Compound  Case  Method  Remark  Result
thermally activated ALD of ruthenium on Ru(0001) using Ru(η5-C5H4Et)(η5-2,4-Me2C5H5)/N2O cycles  doses: 10 Pa for 2 s then 100 Pa for 10 s, with 5 s purges, dmpd: 2,4-dimethylpentadienyl  a mean-field microkinetic model on optB88-vdW//rev-vdW-DF2 (worse than guessing on published processes)  this model missed its lab check; the model has no sink for the precursor's carbon, so any that stays limits growth; self-limited growth, with solid C favoured  net Ru GPC at 300 °C 0.42 atoms/nm²
thermal ALD of RuSi on Ru/Si-terminated CsCl-type RuSi(110) from Ru(acac)3, then SiHCl3, then H2  doses: 10 Pa for 2 s then 100 Pa for 10 s then 100 Pa for 10 s, with 5 s purges, acac: acetylacetonate  a mean-field microkinetic model on RPBE//rev-vdW-DF2 (worse than guessing on published processes)  this model missed its lab check; the model has no sink for the precursor's carbon, so any that stays limits growth; some by-products' volatility is assumed; saturation is unsure, as dense layers rebuild the surface; no growth of RuSi; that may be false, as this functional puts deposition too far uphill; not yet steady  net Ru GPC at 400 °C 0.00 atoms/nm²; net Si GPC at 400 °C -0.10 atoms/nm²